Simulation summary

Crystal, Case, Theory, Remark, "Zn 2p chemical shift in binding energy, referenced to the average of all Zn sites in the defect-free film [eV]"
amorphous InGaZnO4 (cooled at 3 K/ps), "Zn atom (with a share of the trapped electrons; neighbours O at 1.97, 2.03 and 2.18 Å; nearest metal Ga at 2.44 Å; 1.89 Å from the defect) at an O vacancy holding one H (charge -1; as H on metal; the missing O was bonded to 1 In, 1 Ga and 2 Zn; nearest metals Ga at 1.7 Å, Zn at 1.9 Å, In at 2.4 Å, Zn at 2.5 Å and Ga at 3.5 Å)", LAK ΔSCF on r2SCAN geometries, "not checked against measurements; a learned potential made the glass; it may ionize in a larger cell; metals trap two of the electrons, and in HSE06 such forms are almost never as stable as charge +1; without the cell's charged background, about 0.2 eV higher per unit of positive charge", -0.48